Calculated properties

| Compound | Space group | Theory | Formation energy per atom [eV/atom] |
|---|---|---|---|
| antiperovskite Ni$_3$CuN | - | DFT (LDA) | -0.16 |
| ScSbTe | P4/nmm | rSCAN | -0.91 |